Zn3CuSn3SiP8 [C2] | DFT (PBEsol) | electronic density of states near the Fermi level (within about 0.4 eV) 0.226 states/eV per atom | alloy formation enthalpy from the C2 parent compounds Zn4Sn3SiP8 and Cu4Sn3SiP8 4.819 meV atom⁻¹
Pd2Pt6La2P [Cm], neutral missing Pt atom (V_Pt) (8-fold site), 33-atom cell | HSE06 hybrid DFT | electronic density of states near the Fermi level (within about 0.4 eV) 0.374 states/eV per atom